Calculated properties

With HSE06, we obtain for tetragonal Sr2BaBN3 (space group P4/mmm, no. 123) a theoretical band gap of 0.91 eV.
With HSE06, we obtain for rhombohedral TiMo2Si2C5 (space group R3m, no. 160) (biaxially strained by -1% in the (0001) plane) a theoretical band gap of 0.00 eV.
Calculations on monoclinic InGa3SbAs3 (space group Pm, no. 6) with PBE0 yield a theoretical band gap of 1.25 eV.
In experiments on Cu3AsSe4 (I-42m) at ambient pressure, the band gap is 0.88 eV (298 K). With HSE06, we obtain for Cu3AsSe4 (space group P-43m) (at 1.5 GPa) a theoretical band gap of 0.00 eV.
With v2-sregTM, we obtain for YRhIn2 (space group Cmcm) (+0.8% biaxial strain in the (100) plane) a theoretical band gap of 0.00 eV.
Calculations on cubic HfMoV4 (space group F-43m, no. 216) with r2SCAN+D3(BJ)-ATM yield a theoretical band gap of 0.00 eV.
Calculations on orthorhombic TaNbV2Al2 (space group Imm2, no. 44) with PBEsol+DMFT yield a theoretical band gap of 0.00 eV.
Calculations on rhombohedral KBr2Cl (space group R-3m, no. 166) with mTASK yield a theoretical band gap of 3.25 eV.
With r2SCAN+rVV10, we obtain for monoclinic Ca3In3S3ICl2 (space group Cm, no. 8) a theoretical band gap of 2.37 eV.
With PBEsol, we obtain for tetragonal Ga3AsBi2 (space group I-4m2, no. 119) a theoretical band gap of 0.00 eV.
With LDA, we obtain for monoclinic Cs2KIn2I5 (space group C2/m, no. 12) a theoretical band gap of 2.18 eV.
Calculations on cubic MgLa2Al (space group Fm-3m, no. 225) with r²SCAN yield a theoretical band gap of 0.00 eV.
Calculations on rhombohedral In5N2AsSb2 (space group R3m, no. 160) with PBEsol yield a theoretical band gap of 0.00 eV.
With MS-B86bl, we obtain for tetragonal TiMoRu (space group P4/nmm, no. 129) a theoretical band gap of 0.00 eV.
Calculations on rhombohedral Ba3La4O9 (space group R32, no. 155) with r2SCAN0 yield a theoretical band gap of 5.31 eV.
Experimentally, unstrained Tl2SiSe3 (phase not stated) has a band gap of 2.1 eV. With TASK, we obtain for Tl2SiSe3 (space group P-1) (-2.4% biaxial strain in the (001) plane) a theoretical band gap of 2.78 eV.
Calculations on rhombohedral GeBi2SeTe3 (space group R3m, no. 160) with HSE06 yield a theoretical band gap of 0.28 eV.
Calculations on NbRu2 (space group P-6m2) with HSE06 yield a theoretical band gap of 0.00 eV.
With HSE06, we obtain for RbAuS2O8 (space group P-1) a theoretical band gap of 3.55 eV.
Calculations on cubic Mg4SiGeO8 (space group F-43m, no. 216) with mTASK yield a theoretical band gap of 6.20 eV.
With PBEsol+DMFT, we obtain for YTiIrZn (space group F-43m) (on the lattice of YScIrZn) a theoretical band gap of 0.00 eV.
Calculations on Na2TlPS4 (space group I-42m) with r2SCAN+SOC yield a theoretical band gap of 2.90 eV.
With HSE06, we obtain for NaCuC2 (space group P4/mmm) a theoretical band gap of 2.13 eV.
Calculations on monoclinic ordered PbS0.75Te0.25 (space group C2/m, no. 12) with HSEsol yield a theoretical band gap of 0.75 eV.
With TPSSh, we obtain for SbBr3 (space group P-1) (at 3 GPa) a theoretical band gap of 2.57 eV.
With vdW-DF3-opt2, we obtain for hexagonal TaNi6Si4 (space group P-6m2, no. 187) a theoretical band gap of 0.00 eV.
Calculations on Ba2Cu2HfS5 (space group C2/m) with HISS yield a theoretical band gap of 1.47 eV.
With HSE06, we obtain for monoclinic Y4Zr2CN5 (space group C2/m, no. 12) a theoretical band gap of 0.00 eV.
With r2SCAN+D4, we obtain for rhombohedral ZnSe2C2O6F6 (space group R-3, no. 148) a theoretical band gap of 4.08 eV.
With HSE06, we obtain for tetragonal ScTiPt2 (space group P4/mmm, no. 123) (lattice fixed to that of ScTiNi2) a theoretical band gap of 0.00 eV.
Calculations on rhombohedral ordered Sc0.5In0.5N (space group R-3m, no. 166) (at 6 GPa) with HSE06 yield a theoretical band gap of 3.08 eV.
Calculations on orthorhombic TiWPtAl3 (space group Amm2, no. 38) (-3% uniaxial deformation along [010]) with r²SCAN yield a theoretical band gap of 0.00 eV.